Within LDA, Ga$_4$Cu$_2$Co (P4/mmm, tetragonal) is found to have a maximum local magnetic moment of 0.45 μ_B, a spontaneous magnetization of 0.00 T, an abs(P(E$_F$)) of 0.0 % and a min(E$_{non}$-FM) − E$_{FM}$ of -2 meV per magnetic atom.

GaZn (R-3m, rhombohedral) was studied in r2SCAN+rVV10, from the Fermi surface, where its mean intraband plasma frequency equals 10.71 eV.